Calculated properties

- WN(0001) (P-6m2)/ScNi2(111) (Fd-3m): r²SCAN+rVV10 work of separation 5.90 J/m², shortest distance across 2.53 Å, contact potential 0.60 eV